Relaxed structures from a DFT study of these cases:
- a 2-atom Bi cluster on bare GaN(10-10)
- a single Bi adatom on bare GaN(10-10)
- a 3-atom Bi cluster on bare GaN(10-10)
- a 4-atom Bi cluster on bare GaN(10-10)

They can include metastable forms and reference structures, such as a clean host or a free molecule. Learned potentials proposed many of the starting structures, and made any amorphous part.

A slab (BiGa48N48, net moment 1 μB), relaxed in r2SCAN+rVV10 with the first 48 atoms held:
97
Lattice="10.8451 0 0 -4.9375 9.0948 0 0 0 27.6" pbc="T T F"
N 8.517 0.959 2
N 0.464 2.475 2
N 3.256 3.991 2
N 6.048 5.507 2
N -2.005 7.022 2
N 0.787 8.538 2
Ga 1.319 0.9 2.248
Ga 4.111 2.416 2.248
Ga 6.903 3.932 2.248
Ga -1.15 5.448 2.248
Ga 1.642 6.964 2.248
Ga 4.434 8.479 2.248
Ga 6.825 0.746 2.797
Ga -1.228 2.262 2.797
Ga 1.564 3.778 2.797
Ga 4.356 5.293 2.797
Ga -3.697 6.809 2.797
Ga -0.904 8.325 2.797
N 3.105 0.939 2.882
N 5.898 2.455 2.882
N -2.156 3.97 2.882
N 0.637 5.486 2.882
N 3.429 7.002 2.882
N -4.624 8.518 2.882
N 7.118 0.207 4.729
N -0.935 1.723 4.729
N 1.857 3.238 4.729
N 4.649 4.754 4.729
N -3.404 6.27 4.729
N -0.612 7.786 4.729
Ga -0.011 0.02 4.779
Ga 2.781 1.536 4.779
Ga 5.573 3.052 4.779
Ga -2.48 4.567 4.779
Ga 0.312 6.083 4.779
Ga 3.105 7.599 4.779
N 1.699 0.199 5.649
Ga 8.215 1.514 5.622
N 4.491 1.715 5.649
Ga 0.162 3.03 5.622
N 7.284 3.231 5.649
Ga 2.955 4.546 5.622
N -0.77 4.747 5.649
Ga 5.747 6.062 5.622
N 2.023 6.263 5.649
Ga -2.306 7.578 5.622
N 4.815 7.778 5.649
Ga 0.486 9.093 5.622
Ga 1.39 0.768 7.493
N 8.525 0.966 7.482
Ga 4.187 2.28 7.504
N 0.464 2.475 7.472
Ga 6.984 3.784 7.513
N 3.246 3.987 7.482
Ga -1.069 5.3 7.509
N 6.047 5.502 7.484
Ga 1.723 6.815 7.513
N -2.003 7.019 7.48
Ga 4.507 8.341 7.504
N 0.791 8.537 7.485
Ga -3.705 6.825 8.347
Ga -0.913 8.341 8.348
Ga 6.817 0.779 8.351
N 3.086 0.947 8.399
Ga -1.23 2.313 8.381
N 5.878 2.477 8.406
Ga 1.522 3.807 8.381
N -2.174 4.006 8.404
Ga 4.333 5.318 8.351
N 0.617 5.521 8.404
N 3.421 7.03 8.407
N -4.621 8.538 8.399
N -0.921 1.715 10.223
N 1.856 3.223 10.224
Ga 10.788 0.003 10.258
N 7.131 0.178 10.253
Ga 2.821 1.565 10.258
Ga 5.597 3.021 10.341
N 4.666 4.728 10.253
N -3.381 6.248 10.263
Ga 3.118 7.562 10.341
N -0.606 7.755 10.264
Ga -2.413 4.513 10.351
Ga 0.322 5.998 10.352
Ga 5.351 0.139 10.878
Ga 8.156 1.659 10.875
Ga 2.866 4.675 10.875
Ga 5.669 6.2 10.878
Ga -2.368 7.691 10.901
N 4.48 1.709 11.133
N 7.286 3.229 11.131
N 2.023 6.259 11.131
N 4.826 7.785 11.134
N 1.684 0.227 11.156
N -0.75 4.71 11.161
Ga 0.143 3.067 11.272
Bi 1.135 1.237 13.132

A slab (BiGa48N48, net moment 1 μB), relaxed in PBEsol with the first 48 atoms held:
97
Lattice="10.8451 0 0 -4.9375 9.0948 0 0 0 27.6" pbc="T T F"
N 8.517 0.959 2
N 0.464 2.475 2
N 3.256 3.991 2
N 6.048 5.507 2
N -2.005 7.022 2
N 0.787 8.538 2
Ga 1.319 0.9 2.248
Ga 4.111 2.416 2.248
Ga 6.903 3.932 2.248
Ga -1.15 5.448 2.248
Ga 1.642 6.964 2.248
Ga 4.434 8.479 2.248
Ga 6.825 0.746 2.797
Ga -1.228 2.262 2.797
Ga 1.564 3.778 2.797
Ga 4.356 5.293 2.797
Ga -3.697 6.809 2.797
Ga -0.904 8.325 2.797
N 3.105 0.939 2.882
N 5.898 2.455 2.882
N -2.156 3.97 2.882
N 0.637 5.486 2.882
N 3.429 7.002 2.882
N -4.624 8.518 2.882
N 7.118 0.207 4.729
N -0.935 1.723 4.729
N 1.857 3.238 4.729
N 4.649 4.754 4.729
N -3.404 6.27 4.729
N -0.612 7.786 4.729
Ga -0.011 0.02 4.779
Ga 2.781 1.536 4.779
Ga 5.573 3.052 4.779
Ga -2.48 4.567 4.779
Ga 0.312 6.083 4.779
Ga 3.105 7.599 4.779
N 1.699 0.199 5.649
Ga 8.215 1.514 5.622
N 4.491 1.715 5.649
Ga 0.162 3.03 5.622
N 7.284 3.231 5.649
Ga 2.955 4.546 5.622
N -0.77 4.747 5.649
Ga 5.747 6.062 5.622
N 2.023 6.263 5.649
Ga -2.306 7.578 5.622
N 4.815 7.778 5.649
Ga 0.486 9.093 5.622
Ga 1.39 0.768 7.497
N 8.525 0.966 7.484
Ga 4.187 2.279 7.509
N 0.463 2.476 7.476
Ga 6.983 3.783 7.517
N 3.246 3.988 7.484
Ga -1.07 5.3 7.513
N 6.047 5.502 7.488
Ga 1.723 6.815 7.517
N -2.003 7.02 7.483
Ga 4.508 8.341 7.509
N 0.791 8.537 7.488
Ga 6.818 0.778 8.359
N 3.085 0.948 8.409
Ga -1.23 2.312 8.388
N 5.878 2.477 8.415
Ga 1.523 3.807 8.388
N -2.175 4.007 8.412
Ga 4.333 5.317 8.359
N 0.616 5.522 8.412
Ga -3.706 6.825 8.356
N 3.421 7.031 8.415
Ga -0.913 8.341 8.356
N -4.621 8.54 8.409
N -0.919 1.72 10.233
N 1.85 3.224 10.233
Ga 10.786 0.005 10.271
N 7.132 0.178 10.264
Ga 2.82 1.568 10.271
N 4.665 4.727 10.264
N -3.381 6.246 10.273
N -0.604 7.753 10.273
Ga 5.598 3.02 10.351
Ga -2.412 4.512 10.36
Ga 0.322 5.997 10.361
Ga 3.118 7.561 10.351
Ga 5.348 0.144 10.883
Ga 8.155 1.664 10.881
Ga 2.863 4.678 10.881
Ga 5.666 6.205 10.883
Ga -2.368 7.692 10.909
N 1.684 0.227 11.173
N 4.477 1.714 11.157
N 7.285 3.233 11.153
N -0.752 4.715 11.183
N 2.02 6.263 11.152
N 4.823 7.79 11.157
Ga 0.141 3.07 11.29
Bi 1.134 1.24 13.139

A slab (BiGa48N48, net moment 1 μB), relaxed in rev-vdW-DF2 with the first 48 atoms held:
97
Lattice="10.8451 0 0 -4.9375 9.0948 0 0 0 27.6" pbc="T T F"
N 8.517 0.959 2
N 0.464 2.475 2
N 3.256 3.991 2
N 6.048 5.507 2
N -2.005 7.022 2
N 0.787 8.538 2
Ga 1.319 0.9 2.248
Ga 4.111 2.416 2.248
Ga 6.903 3.932 2.248
Ga -1.15 5.448 2.248
Ga 1.642 6.964 2.248
Ga 4.434 8.479 2.248
Ga 6.825 0.746 2.797
Ga -1.228 2.262 2.797
Ga 1.564 3.778 2.797
Ga 4.356 5.293 2.797
Ga -3.697 6.809 2.797
Ga -0.904 8.325 2.797
N 3.105 0.939 2.882
N 5.898 2.455 2.882
N -2.156 3.97 2.882
N 0.637 5.486 2.882
N 3.429 7.002 2.882
N -4.624 8.518 2.882
N 7.118 0.207 4.729
N -0.935 1.723 4.729
N 1.857 3.238 4.729
N 4.649 4.754 4.729
N -3.404 6.27 4.729
N -0.612 7.786 4.729
Ga -0.011 0.02 4.779
Ga 2.781 1.536 4.779
Ga 5.573 3.052 4.779
Ga -2.48 4.567 4.779
Ga 0.312 6.083 4.779
Ga 3.105 7.599 4.779
N 1.699 0.199 5.649
Ga 8.215 1.514 5.622
N 4.491 1.715 5.649
Ga 0.162 3.03 5.622
N 7.284 3.231 5.649
Ga 2.955 4.546 5.622
N -0.77 4.747 5.649
Ga 5.747 6.062 5.622
N 2.023 6.263 5.649
Ga -2.306 7.578 5.622
N 4.815 7.778 5.649
Ga 0.486 9.093 5.622
Ga 1.392 0.765 7.515
N 8.525 0.967 7.499
Ga 4.189 2.277 7.527
N 0.463 2.477 7.491
Ga 6.985 3.78 7.536
N 3.245 3.989 7.499
Ga -1.068 5.296 7.532
N 6.046 5.503 7.502
Ga 1.725 6.812 7.536
N -2.003 7.02 7.497
Ga 4.509 8.338 7.527
N 0.792 8.537 7.502
Ga 6.82 0.774 8.393
N 3.086 0.948 8.445
Ga -1.227 2.307 8.425
Ga 1.526 3.802 8.425
N -2.174 4.006 8.45
Ga 4.335 5.313 8.393
N 0.617 5.521 8.449
Ga -3.703 6.821 8.389
Ga -0.911 8.337 8.389
N -4.621 8.539 8.445
N 5.877 2.477 8.454
N 3.421 7.031 8.454
Ga 10.791 0.003 10.32
N 7.132 0.178 10.31
Ga 2.819 1.563 10.32
N -0.914 1.723 10.285
N 1.845 3.221 10.285
N 4.665 4.727 10.31
N -3.382 6.245 10.317
N -0.602 7.754 10.318
Ga 5.598 3.016 10.406
Ga -2.411 4.509 10.414
Ga 0.324 5.994 10.414
Ga 3.121 7.559 10.406
Ga 5.353 0.136 10.972
Ga 8.161 1.655 10.967
Ga 2.866 4.668 10.967
Ga 5.67 6.196 10.972
Ga -2.36 7.677 10.996
N 1.686 0.223 11.248
N 4.472 1.715 11.232
N 7.283 3.234 11.229
N 2.02 6.265 11.228
N 4.826 7.795 11.232
N -0.757 4.724 11.261
Ga 0.142 3.068 11.38
Bi 1.139 1.231 13.234

A slab (Bi2Ga48N48), relaxed in r2SCAN+rVV10 with the first 48 atoms held:
98
Lattice="10.8451 0 0 -4.9375 9.0948 0 0 0 27.6" pbc="T T F"
N 8.517 0.959 2
N 0.464 2.475 2
N 3.256 3.991 2
N 6.048 5.507 2
N -2.005 7.022 2
N 0.787 8.538 2
Ga 1.319 0.9 2.248
Ga 4.111 2.416 2.248
Ga 6.903 3.932 2.248
Ga -1.15 5.448 2.248
Ga 1.642 6.964 2.248
Ga 4.434 8.479 2.248
Ga 6.825 0.746 2.797
Ga -1.228 2.262 2.797
Ga 1.564 3.778 2.797
Ga 4.356 5.293 2.797
Ga -3.697 6.809 2.797
Ga -0.904 8.325 2.797
N 3.105 0.939 2.882
N 5.898 2.455 2.882
N -2.156 3.97 2.882
N 0.637 5.486 2.882
N 3.429 7.002 2.882
N -4.624 8.518 2.882
N 7.118 0.207 4.729
N -0.935 1.723 4.729
N 1.857 3.238 4.729
N 4.649 4.754 4.729
N -3.404 6.27 4.729
N -0.612 7.786 4.729
Ga -0.011 0.02 4.779
Ga 2.781 1.536 4.779
Ga 5.573 3.052 4.779
Ga -2.48 4.567 4.779
Ga 0.312 6.083 4.779
Ga 3.105 7.599 4.779
N 1.699 0.199 5.649
Ga 8.215 1.514 5.622
N 4.491 1.715 5.649
Ga 0.162 3.03 5.622
N 7.284 3.231 5.649
Ga 2.955 4.546 5.622
N -0.77 4.747 5.649
Ga 5.747 6.062 5.622
N 2.023 6.263 5.649
Ga -2.306 7.578 5.622
N 4.815 7.778 5.649
Ga 0.486 9.093 5.622
Ga 1.402 0.75 7.513
N 8.516 0.954 7.483
Ga 4.185 2.274 7.507
N 0.468 2.472 7.483
Ga 6.97 3.805 7.489
N 3.267 3.999 7.485
Ga -1.08 5.322 7.489
N 6.055 5.516 7.475
Ga 1.721 6.824 7.507
N -2.017 7.022 7.475
Ga 4.516 8.328 7.513
N 0.775 8.534 7.485
Ga 6.81 0.756 8.348
Ga -1.229 2.264 8.347
Ga 1.563 3.795 8.348
N 3.092 0.976 8.408
N 5.905 2.477 8.4
N -2.158 3.974 8.389
Ga 4.363 5.346 8.381
N 0.613 5.492 8.4
Ga -3.724 6.859 8.41
N 3.404 7.034 8.408
Ga -0.952 8.348 8.381
N -4.649 8.562 8.403
Ga -2.503 4.611 10.193
N 4.659 4.74 10.229
N -3.407 6.276 10.212
N -0.606 7.768 10.227
N 7.142 0.184 10.267
N -0.921 1.695 10.278
Ga 5.524 3.027 10.264
N 1.861 3.206 10.267
Ga 0.36 6.111 10.263
Ga 2.785 1.448 10.359
Ga 3.175 7.547 10.357
Ga -4.888 9.003 10.366
Ga 5.336 0.124 10.875
Ga 8.155 1.622 10.9
Ga 0.104 3.14 10.9
Ga 2.895 4.689 10.872
N 4.503 1.717 11.137
N 7.284 3.263 11.145
N -0.798 4.765 11.145
N 2.013 6.255 11.137
N 1.72 0.157 11.159
Ga 5.746 6.098 11.25
N 4.837 7.738 11.158
Ga -2.335 7.598 11.25
Bi 6.765 4.287 13.133
Bi -1.377 5.755 13.134

A slab (Bi2Ga48N48), relaxed in r2SCAN+rVV10 with the first 48 atoms held:
98
Lattice="10.8451 0 0 -4.9375 9.0948 0 0 0 27.6" pbc="T T F"
N 8.517 0.959 2
N 0.464 2.475 2
N 3.256 3.991 2
N 6.048 5.507 2
N -2.005 7.022 2
N 0.787 8.538 2
Ga 1.319 0.9 2.248
Ga 4.111 2.416 2.248
Ga 6.903 3.932 2.248
Ga -1.15 5.448 2.248
Ga 1.642 6.964 2.248
Ga 4.434 8.479 2.248
Ga 6.825 0.746 2.797
Ga -1.228 2.262 2.797
Ga 1.564 3.778 2.797
Ga 4.356 5.293 2.797
Ga -3.697 6.809 2.797
Ga -0.904 8.325 2.797
N 3.105 0.939 2.882
N 5.898 2.455 2.882
N -2.156 3.97 2.882
N 0.637 5.486 2.882
N 3.429 7.002 2.882
N -4.624 8.518 2.882
N 7.118 0.207 4.729
N -0.935 1.723 4.729
N 1.857 3.238 4.729
N 4.649 4.754 4.729
N -3.404 6.27 4.729
N -0.612 7.786 4.729
Ga -0.011 0.02 4.779
Ga 2.781 1.536 4.779
Ga 5.573 3.052 4.779
Ga -2.48 4.567 4.779
Ga 0.312 6.083 4.779
Ga 3.105 7.599 4.779
N 1.699 0.199 5.649
Ga 8.215 1.514 5.622
N 4.491 1.715 5.649
Ga 0.162 3.03 5.622
N 7.284 3.231 5.649
Ga 2.955 4.546 5.622
N -0.77 4.747 5.649
Ga 5.747 6.062 5.622
N 2.023 6.263 5.649
Ga -2.306 7.578 5.622
N 4.815 7.778 5.649
Ga 0.486 9.093 5.622
Ga 1.396 0.756 7.512
N 8.52 0.959 7.474
Ga 4.187 2.271 7.508
N 0.461 2.472 7.487
Ga 6.983 3.789 7.508
N 3.254 3.987 7.481
Ga -1.071 5.304 7.512
N 6.053 5.506 7.481
Ga 1.716 6.821 7.505
N -2.001 7.023 7.487
Ga 4.513 8.339 7.505
N 0.785 8.535 7.475
Ga 6.805 0.783 8.341
Ga 4.343 5.318 8.345
N 3.09 0.965 8.406
Ga 9.593 2.289 8.363
N 5.88 2.486 8.395
Ga 1.545 3.807 8.354
N -2.169 3.997 8.406
N 0.625 5.514 8.409
Ga -3.711 6.841 8.354
N 3.419 7.02 8.388
Ga -0.915 8.36 8.363
N 6.204 8.543 8.409
N 7.13 0.184 10.188
N 4.663 4.727 10.248
Ga 2.804 1.499 10.339
N 9.916 1.695 10.263
Ga 5.595 3.012 10.328
N 1.872 3.213 10.257
Ga 8.384 4.528 10.339
Ga 0.327 6.055 10.34
N 7.454 6.243 10.256
Ga 3.119 7.573 10.289
N -0.592 7.765 10.262
Ga -4.932 9.088 10.34
Ga 5.375 0.128 10.941
Ga 8.133 1.625 10.943
Ga 0.082 3.17 10.886
Ga 2.878 4.692 10.881
Ga 5.666 6.205 10.88
Ga -2.38 7.721 10.886
N 1.697 0.199 11.138
N 4.498 1.71 11.125
N 7.284 3.223 11.125
N -0.768 4.748 11.138
N 2.029 6.277 11.134
N 4.8 7.781 11.133
Bi 2.397 8.924 13.553
Bi 2.45 8.842 16.225

A slab (Bi2Ga48N48), relaxed in r2SCAN+rVV10 with the first 48 atoms held:
98
Lattice="10.8451 0 0 -4.9375 9.0948 0 0 0 27.6" pbc="T T F"
N 8.517 0.959 2
N 0.464 2.475 2
N 3.256 3.991 2
N 6.048 5.507 2
N -2.005 7.022 2
N 0.787 8.538 2
Ga 1.319 0.9 2.248
Ga 4.111 2.416 2.248
Ga 6.903 3.932 2.248
Ga -1.15 5.448 2.248
Ga 1.642 6.964 2.248
Ga 4.434 8.479 2.248
Ga 6.825 0.746 2.797
Ga -1.228 2.262 2.797
Ga 1.564 3.778 2.797
Ga 4.356 5.293 2.797
Ga -3.697 6.809 2.797
Ga -0.904 8.325 2.797
N 3.105 0.939 2.882
N 5.898 2.455 2.882
N -2.156 3.97 2.882
N 0.637 5.486 2.882
N 3.429 7.002 2.882
N -4.624 8.518 2.882
N 7.118 0.207 4.729
N -0.935 1.723 4.729
N 1.857 3.238 4.729
N 4.649 4.754 4.729
N -3.404 6.27 4.729
N -0.612 7.786 4.729
Ga -0.011 0.02 4.779
Ga 2.781 1.536 4.779
Ga 5.573 3.052 4.779
Ga -2.48 4.567 4.779
Ga 0.312 6.083 4.779
Ga 3.105 7.599 4.779
N 1.699 0.199 5.649
Ga 8.215 1.514 5.622
N 4.491 1.715 5.649
Ga 0.162 3.03 5.622
N 7.284 3.231 5.649
Ga 2.955 4.546 5.622
N -0.77 4.747 5.649
Ga 5.747 6.062 5.622
N 2.023 6.263 5.649
Ga -2.306 7.578 5.622
N 4.815 7.778 5.649
Ga 0.486 9.093 5.622
Ga 1.395 0.755 7.508
N 8.514 0.956 7.487
Ga 4.192 2.273 7.508
N 0.461 2.47 7.481
Ga 6.983 3.788 7.512
N 3.261 3.99 7.482
Ga -1.076 5.306 7.504
N 6.053 5.508 7.487
Ga 1.722 6.824 7.504
N -2.007 7.02 7.474
Ga 4.512 8.334 7.512
N 0.791 8.538 7.474
Ga 1.551 3.802 8.344
Ga -0.925 8.364 8.338
Ga 6.801 0.774 8.364
N 3.087 0.972 8.395
Ga 9.598 2.292 8.354
N 5.884 2.481 8.406
N -2.167 3.999 8.41
Ga 4.342 5.325 8.354
N 0.627 5.504 8.386
Ga -3.706 6.845 8.364
N 3.412 7.026 8.41
N -4.639 8.544 8.407
N 1.872 3.209 10.246
N -0.597 7.763 10.182
N 7.126 0.178 10.263
Ga 2.806 1.495 10.329
N -0.918 1.696 10.256
Ga 5.594 3.013 10.34
Ga -2.464 4.54 10.341
N 4.662 4.726 10.257
Ga 0.326 6.056 10.285
N -3.384 6.25 10.264
Ga 3.119 7.57 10.341
Ga -4.925 9.076 10.34
Ga 5.343 0.106 10.945
Ga 8.137 1.654 10.887
Ga 0.088 3.174 10.881
Ga 2.874 4.687 10.88
Ga 5.674 6.205 10.887
Ga -2.349 7.705 10.948
N 1.708 0.192 11.122
N 4.496 1.706 11.125
N 7.288 3.232 11.14
N -0.761 4.76 11.139
N 2.005 6.262 11.136
N 4.811 7.777 11.138
Bi -0.392 7.318 13.51
Bi -0.368 7.067 16.173

A slab (Bi2Ga48N48), relaxed in PBEsol with the first 48 atoms held:
98
Lattice="10.8451 0 0 -4.9375 9.0948 0 0 0 27.6" pbc="T T F"
N 8.517 0.959 2
N 0.464 2.475 2
N 3.256 3.991 2
N 6.048 5.507 2
N -2.005 7.022 2
N 0.787 8.538 2
Ga 1.319 0.9 2.248
Ga 4.111 2.416 2.248
Ga 6.903 3.932 2.248
Ga -1.15 5.448 2.248
Ga 1.642 6.964 2.248
Ga 4.434 8.479 2.248
Ga 6.825 0.746 2.797
Ga -1.228 2.262 2.797
Ga 1.564 3.778 2.797
Ga 4.356 5.293 2.797
Ga -3.697 6.809 2.797
Ga -0.904 8.325 2.797
N 3.105 0.939 2.882
N 5.898 2.455 2.882
N -2.156 3.97 2.882
N 0.637 5.486 2.882
N 3.429 7.002 2.882
N -4.624 8.518 2.882
N 7.118 0.207 4.729
N -0.935 1.723 4.729
N 1.857 3.238 4.729
N 4.649 4.754 4.729
N -3.404 6.27 4.729
N -0.612 7.786 4.729
Ga -0.011 0.02 4.779
Ga 2.781 1.536 4.779
Ga 5.573 3.052 4.779
Ga -2.48 4.567 4.779
Ga 0.312 6.083 4.779
Ga 3.105 7.599 4.779
N 1.699 0.199 5.649
Ga 8.215 1.514 5.622
N 4.491 1.715 5.649
Ga 0.162 3.03 5.622
N 7.284 3.231 5.649
Ga 2.955 4.546 5.622
N -0.77 4.747 5.649
Ga 5.747 6.062 5.622
N 2.023 6.263 5.649
Ga -2.306 7.578 5.622
N 4.815 7.778 5.649
Ga 0.486 9.093 5.622
Ga 1.401 0.749 7.517
N 8.517 0.953 7.485
Ga 4.186 2.273 7.511
N 0.468 2.472 7.485
Ga 6.971 3.805 7.493
N 3.267 3.998 7.487
Ga -1.081 5.322 7.493
N 6.055 5.516 7.478
Ga 1.721 6.823 7.511
N -2.017 7.022 7.478
Ga 4.516 8.327 7.517
N 0.775 8.533 7.487
Ga 6.811 0.756 8.354
N 3.091 0.976 8.417
Ga -1.229 2.264 8.353
N 5.906 2.478 8.411
Ga 1.564 3.795 8.354
N -2.158 3.976 8.401
Ga 4.363 5.345 8.387
N 0.612 5.492 8.411
Ga -3.723 6.859 8.416
N 3.405 7.034 8.417
Ga -0.951 8.348 8.387
N -4.649 8.562 8.413
Ga -2.505 4.614 10.205
N 4.66 4.744 10.237
N -3.411 6.281 10.222
N -0.61 7.771 10.238
N 7.144 0.184 10.274
N -0.919 1.693 10.284
Ga 5.522 3.028 10.274
N 1.863 3.204 10.273
Ga 0.36 6.114 10.274
Ga 2.785 1.448 10.367
Ga 3.177 7.548 10.367
Ga -4.887 9.002 10.376
Ga 5.335 0.131 10.874
Ga 8.155 1.625 10.907
Ga 0.103 3.141 10.907
Ga 2.892 4.693 10.874
N 1.718 0.162 11.182
N 4.499 1.722 11.158
N 7.282 3.265 11.163
N -0.797 4.766 11.162
N 2.013 6.26 11.157
N 4.836 7.743 11.182
Ga 5.744 6.1 11.263
Ga -2.337 7.6 11.263
Bi 6.768 4.293 13.143
Bi -1.379 5.757 13.143

A slab (Bi2Ga48N48), relaxed in rev-vdW-DF2 with the first 48 atoms held:
98
Lattice="10.8451 0 0 -4.9375 9.0948 0 0 0 27.6" pbc="T T F"
N 8.517 0.959 2
N 0.464 2.475 2
N 3.256 3.991 2
N 6.048 5.507 2
N -2.005 7.022 2
N 0.787 8.538 2
Ga 1.319 0.9 2.248
Ga 4.111 2.416 2.248
Ga 6.903 3.932 2.248
Ga -1.15 5.448 2.248
Ga 1.642 6.964 2.248
Ga 4.434 8.479 2.248
Ga 6.825 0.746 2.797
Ga -1.228 2.262 2.797
Ga 1.564 3.778 2.797
Ga 4.356 5.293 2.797
Ga -3.697 6.809 2.797
Ga -0.904 8.325 2.797
N 3.105 0.939 2.882
N 5.898 2.455 2.882
N -2.156 3.97 2.882
N 0.637 5.486 2.882
N 3.429 7.002 2.882
N -4.624 8.518 2.882
N 7.118 0.207 4.729
N -0.935 1.723 4.729
N 1.857 3.238 4.729
N 4.649 4.754 4.729
N -3.404 6.27 4.729
N -0.612 7.786 4.729
Ga -0.011 0.02 4.779
Ga 2.781 1.536 4.779
Ga 5.573 3.052 4.779
Ga -2.48 4.567 4.779
Ga 0.312 6.083 4.779
Ga 3.105 7.599 4.779
N 1.699 0.199 5.649
Ga 8.215 1.514 5.622
N 4.491 1.715 5.649
Ga 0.162 3.03 5.622
N 7.284 3.231 5.649
Ga 2.955 4.546 5.622
N -0.77 4.747 5.649
Ga 5.747 6.062 5.622
N 2.023 6.263 5.649
Ga -2.306 7.578 5.622
N 4.815 7.778 5.649
Ga 0.486 9.093 5.622
Ga 1.403 0.745 7.535
N 8.517 0.954 7.499
Ga 4.186 2.271 7.529
N 0.468 2.472 7.499
Ga 6.972 3.802 7.511
N 3.266 3.999 7.501
Ga -1.079 5.319 7.511
N 6.055 5.518 7.494
Ga 1.724 6.822 7.529
N -2.018 7.023 7.494
Ga 4.519 8.324 7.535
N 0.775 8.534 7.501
Ga 6.813 0.753 8.386
Ga -1.228 2.262 8.387
N 5.904 2.478 8.445
Ga 1.564 3.791 8.387
N -2.159 3.977 8.437
Ga 4.364 5.339 8.422
N 0.613 5.494 8.445
Ga -0.947 8.343 8.422
N 3.091 0.976 8.454
Ga -3.72 6.851 8.456
N 3.405 7.034 8.454
N -4.647 8.56 8.451
N 7.142 0.18 10.315
N -0.918 1.69 10.327
Ga 5.528 3.023 10.323
N 1.866 3.204 10.316
Ga -2.501 4.606 10.258
N 4.664 4.744 10.285
Ga 0.361 6.106 10.323
N -3.408 6.279 10.28
N -0.611 7.767 10.285
Ga 2.788 1.445 10.42
Ga 3.177 7.544 10.42
Ga -4.887 9 10.427
Ga 5.338 0.121 10.958
Ga 8.164 1.606 10.995
Ga 0.114 3.123 10.995
Ga 2.899 4.684 10.958
N 4.501 1.725 11.233
N 7.286 3.259 11.237
N -0.794 4.76 11.237
N 2.009 6.26 11.234
N 1.713 0.172 11.261
Ga 5.744 6.097 11.347
Ga -2.334 7.599 11.347
N 4.831 7.752 11.262
Bi 6.758 4.277 13.24
Bi -1.36 5.758 13.24

A slab (Bi2Ga48N48), relaxed in PBEsol with the first 48 atoms held:
98
Lattice="10.8451 0 0 -4.9375 9.0948 0 0 0 27.6" pbc="T T F"
N 8.517 0.959 2
N 0.464 2.475 2
N 3.256 3.991 2
N 6.048 5.507 2
N -2.005 7.022 2
N 0.787 8.538 2
Ga 1.319 0.9 2.248
Ga 4.111 2.416 2.248
Ga 6.903 3.932 2.248
Ga -1.15 5.448 2.248
Ga 1.642 6.964 2.248
Ga 4.434 8.479 2.248
Ga 6.825 0.746 2.797
Ga -1.228 2.262 2.797
Ga 1.564 3.778 2.797
Ga 4.356 5.293 2.797
Ga -3.697 6.809 2.797
Ga -0.904 8.325 2.797
N 3.105 0.939 2.882
N 5.898 2.455 2.882
N -2.156 3.97 2.882
N 0.637 5.486 2.882
N 3.429 7.002 2.882
N -4.624 8.518 2.882
N 7.118 0.207 4.729
N -0.935 1.723 4.729
N 1.857 3.238 4.729
N 4.649 4.754 4.729
N -3.404 6.27 4.729
N -0.612 7.786 4.729
Ga -0.011 0.02 4.779
Ga 2.781 1.536 4.779
Ga 5.573 3.052 4.779
Ga -2.48 4.567 4.779
Ga 0.312 6.083 4.779
Ga 3.105 7.599 4.779
N 1.699 0.199 5.649
Ga 8.215 1.514 5.622
N 4.491 1.715 5.649
Ga 0.162 3.03 5.622
N 7.284 3.231 5.649
Ga 2.955 4.546 5.622
N -0.77 4.747 5.649
Ga 5.747 6.062 5.622
N 2.023 6.263 5.649
Ga -2.306 7.578 5.622
N 4.815 7.778 5.649
Ga 0.486 9.093 5.622
Ga 1.395 0.758 7.512
N 8.521 0.966 7.487
Ga 4.188 2.279 7.513
N 0.465 2.472 7.476
Ga 6.98 3.785 7.51
N 3.248 3.991 7.487
Ga -1.075 5.308 7.496
N 6.049 5.504 7.489
Ga 1.725 6.82 7.507
N -2.005 7.022 7.484
Ga 4.508 8.34 7.514
N 0.789 8.536 7.487
Ga 6.814 0.78 8.362
N 3.09 0.971 8.41
Ga -1.219 2.289 8.389
N 5.884 2.484 8.417
Ga 1.537 3.784 8.388
N -2.157 3.997 8.403
Ga 4.334 5.32 8.363
N 0.617 5.502 8.396
Ga -3.717 6.848 8.357
N 3.411 7.028 8.417
Ga -0.927 8.365 8.355
N 6.203 8.546 8.411
N 7.133 0.185 10.267
Ga 2.795 1.52 10.342
N -0.913 1.716 10.255
N 1.848 3.217 10.255
Ga 8.363 4.52 10.278
N 4.656 4.729 10.27
Ga 0.353 6.058 10.264
N -3.388 6.241 10.258
N -0.594 7.757 10.252
Ga 5.903 9.094 10.344
Ga 5.591 3.022 10.352
Ga 3.12 7.568 10.353
Ga 5.342 0.15 10.883
Ga 8.155 1.665 10.891
Ga 2.858 4.678 10.894
Ga 5.664 6.212 10.886
Ga -2.382 7.723 10.905
N 1.697 0.205 11.144
N -0.763 4.741 11.113
N 4.487 1.722 11.16
N 7.289 3.245 11.156
N 2.003 6.268 11.155
N 4.811 7.786 11.161
Ga 0.175 3.003 11.257
Bi -0.946 5.201 13.283
Bi 0.305 2.786 13.966
